First-principles data

According to r2SCAN meta-GGA, La2AgAuZn4 (Amm2) has a real relative permittivity (n² − k²) at 633 nm of -4.7 and an absorptive part ε_2 of the complex permittivity for 633 nm light of 23.

According to r2SCAN meta-GGA, Y2HfAs3 (P-3m1) has a real relative permittivity (n² − k²) at 633 nm of 7.6 and an absorptive part ε_2 of the complex permittivity for 633 nm light of 6.5.

At the r2SCAN meta-GGA level, LaNi3Ir2 (Cmmm) shows a real relative permittivity (n² − k²) at 633 nm of -9.0 and an absorptive part ε_2 of the complex permittivity for 633 nm light of 30.

At the r2SCAN meta-GGA level, Zr2Be17 (R-3m) shows a real relative permittivity (n² − k²) at 633 nm of 0.66 and an absorptive part ε_2 of the complex permittivity for 633 nm light of 19.

According to r2SCAN meta-GGA, La4Cu2Sn5 (C2/m) has a real relative permittivity (n² − k²) at 633 nm of 3.5 and an absorptive part ε_2 of the complex permittivity for 633 nm light of 23.

According to r2SCAN meta-GGA, Ca2MgGeN (P4/mmm) has a real relative permittivity (n² − k²) at 633 nm of 7.2 and an absorptive part ε_2 of the complex permittivity for 633 nm light of 2.6.

At the r2SCAN meta-GGA level, Mn2FeSnN (P4/mmm) shows a real relative permittivity (n² − k²) at 633 nm of 0.41 and an absorptive part ε_2 of the complex permittivity for 633 nm light of 19.

At the r2SCAN meta-GGA level, DyRh2Ge2 (I4/mmm) shows a real relative permittivity (n² − k²) at 633 nm of -0.57 and an absorptive part ε_2 of the complex permittivity for 633 nm light of 16.

At the r2SCAN meta-GGA level, VWMo2 (P4/mmm) shows a real relative permittivity (n² − k²) at 633 nm of -1.8 and an absorptive part ε_2 of the complex permittivity for 633 nm light of 27.

According to r2SCAN meta-GGA, La5RuIr2 (Cm) has a real relative permittivity (n² − k²) at 633 nm of 1.4 and an absorptive part ε_2 of the complex permittivity for 633 nm light of 20.

According to r2SCAN meta-GGA, Pd4SbTe (Cmc21) has a real relative permittivity (n² − k²) at 633 nm of -7.1 and an absorptive part ε_2 of the complex permittivity for 633 nm light of 18.

At the r2SCAN meta-GGA level, Ti2Ni3Rh3 (Pmmm) shows a real relative permittivity (n² − k²) at 633 nm of 11 and an absorptive part ε_2 of the complex permittivity for 633 nm light of 52.